Computed values

lead(II) sulfide (P4/ncc) | HSE06 hybrid DFT | theoretical smallest direct band-gap energy E_g,dir 1.87 eV; vs lab value: PbS (rocksalt, Fm-3m): smallest direct gap 0.41 eV (300 K, direct)